r2SCAN on HSE06 geometries predicts that a Ti_Al-H_i pair in wurtzite AlN (charge +1, spin 1/2, about Cs symmetry, nucleus: Ti with 4 N at 1.94 to 2.14 Å, part of the defect and with the most spin) (remark: transition-metal guests' couplings missed their lab check; this charge is never the stable one; the orbital term is left out, and may be large; in a test radical the isotropic part was over 25% off the all-electron value) has an axial ⁴⁷Ti hyperfine coupling b (A∥ = a + 2b) of 14.4 MHz.
HSE06 hybrid DFT predicts that a Ti_Hf center in polar orthorhombic HfO2 (Pca2_1) (charge +1, spin 1/2, about C1 symmetry, nucleus: Ti with 7 O at 1.89 to 2.26 Å, part of the defect, 2.14 Å from the atom with the most spin) (remark: transition-metal guests' couplings missed their lab check; a lower, rearranged state exists; the electron may be partly the host's own; the orbital term is left out, and may be large) has an axial ⁴⁷Ti hyperfine coupling b (A∥ = a + 2b) of -0.27 MHz.
r2SCAN on HSE06 geometries gives a F_O-Ti_Hf pair in HfO4Zr (Pc) (polar orthorhombic phase, Hf and Zr in alternate (001) planes, charge -1, spin 1, on the O site with 2 Hf and 1 Zr at a mean 2.11 Å, about C1 symmetry, nucleus: Ti with 6 O at 2.16 to 2.40 Å and 1 F at 2.19 Å, part of the defect and with the most spin) (remark: transition-metal guests' couplings missed their lab check; the orbital term is left out, and may be large; in a test radical the isotropic part was over 25% off the all-electron value) an axial ⁴⁷Ti hyperfine coupling b (A∥ = a + 2b) of -2.20 MHz.
HSE06 hybrid DFT gives a Tc_Ti center in rutile (O2Ti) (charge -2, spin 3/2, about Cs symmetry, nucleus: Ti with 6 O at 2.00 to 2.03 Å, 3.58 Å from the atom with the most spin) (remark: hardly checked against measurements for such a metal; this charge is never the stable one; the orbital term is left out, and may be large) an axial ⁴⁷Ti hyperfine coupling b (A∥ = a + 2b) of 4.45 MHz.